Calculated properties

With optB86b-vdW on r²SCAN geometries, we obtain for the point defect Ti$_{\mathrm{Os}}$ in osmium in P6$_3$/mmc (remark: not checked against measurements) a solution energy of Ti relative to bulk Ti of -1.15 eV. Calculations on the point defect Rh$_{\mathrm{N}}$ in tantalum heminitride in P$\bar{3}$1m (lowest-energy inequivalent site) with PBEsol on r²SCAN geometries (remark: not checked against measurements) yield an E$_{sol}$(Rh) vs. bulk Rh and N$_2$ of 7.14 eV.